DFT results

According to r2SCAN meta-GGA, La3PdO6 (R-3, No. 148) (absolute temperature 300 K) has a wavenumber below which modes carry 50% of the heat in a polycrystal with 100 nm grains of 61 cm^-1 and a wavenumber below which modes carry 90% of the heat in a polycrystal with 100 nm grains of 165 cm^-1.
At the r2SCAN+SOC level, electrons as charge carriers in Ba2Ca2P2S (I4/mmm, No. 139) (remark: The undoped crystal's own electrons and holes change the coefficient by 10 μV/K or more up to 10¹⁸ per cm³ at 900 K, and the second set's often at heavier doping and lower temperature too. Those values hang on the gap, and on giving electrons and holes the same relaxation time. r2SCAN usually makes a gap too narrow. HSE06 gives these bands a gap of 1.13 eV) shows a S at carrier concentration 1e+18 cm⁻³ and T = 900 K of -366 μV/K, a S at carrier concentration 1e+19 cm⁻³ and T = 900 K of -346 μV/K and a S at carrier concentration 1e+20 cm⁻³ and T = 900 K of -170 μV/K.